BBr2Ca2O3Rb in R32 | r²SCAN | calculated bandgap energy 4.48 eV
Co2GeZn2 in P-3m1 | HSE | calculated bandgap energy 0.00 eV
CaMgO2 in R-3m, -2.4% biaxial strain parallel to (0001), zero out-of-plane strain | r²SCAN | calculated bandgap energy 4.94 eV
CuSe2V in P63mc | HSE | calculated bandgap energy 0.57 eV
Cs3TlF4 in R3m | rev-vdW-DF2 | calculated bandgap energy 4.08 eV
Mo3O12W in Cm | HSE | calculated bandgap energy 2.39 eV
Mg2Pb3S4Se in R3m | rev-vdW-DF2+U | calculated bandgap energy 1.05 eV
HfN6Nb2Zr3 in P-6m2 | HSE | calculated bandgap energy 0.00 eV
Ba2MgO6Se in Fm-3m | GW (G0W0@r2SCAN) | calculated bandgap energy 3.37 eV
MnO6Pd2Pt in Cmmm, biaxially strained by -0.75% in the (001) plane | HSE (remark: doubtful) | calculated bandgap energy 0.43 eV
SSeTi in P3m1 | PBEsol+DMFT | calculated bandgap energy 0.00 eV
C3IN in P21/m, pressure: 6 GPa | DFT-LDA | calculated bandgap energy 1.62 eV
MoN2Zn in P63mc, biaxially strained by +1% in the (10-10) plane | PBEsol+DMFT | calculated bandgap energy 0.42 eV
B4Cr in Immm, uniaxial [100] strain of +1.6% | r²SCAN | calculated bandgap energy 0.00 eV
Al2MgSe4 in I-42m | r2SCAN+D3(BJ) | calculated bandgap energy 2.70 eV
Zr3IrAu2Zn3 in P-62m | HSE | calculated bandgap energy 0.00 eV